P (R-3m) (+2.4% uniaxial strain along [0001]) was studied in HSE06+D3, where its mean lateral strain ε_lat equals -0.140 %.
Within PBEsol, PtZnPb2O6 (R3) (R3 order with 74% unlike pairs) is found to have an energy relative to the R3 ordering with 68% unlike pairs of -17.58 meV per atom.
NbWMoS6 (P3m1) was studied in HSE06, where its density of states within about 0.2 eV of the Fermi energy equals 0.234 states/eV per atom.
Within SevenNet-0 (machine-learned potential), CoScZn (Imma, orthorhombic) is found to have a K_0 of 104 GPa.
Within TM, O2Pb8S3SeTe2 (Pmm2, orthorhombic) (remark: doubtful) is found to have an optical extinction coefficient at a wavelength of 589 nm of 1.784.
Within SG4, LiHg2TlS4 (I-42m) (remark: without LO-TO splitting) is found to have an ω_max(Γ) of 360 cm^-1.
F4Ge (C2/c, monoclinic) was studied in B3LYP, where its theoretical band-gap energy equals 8.21 eV.
Within r²SCAN, Cr2N4NbW (P3m1, trigonal) is found to have a density of states within about 0.2 eV of the Fermi energy of 0.373 states/eV per atom.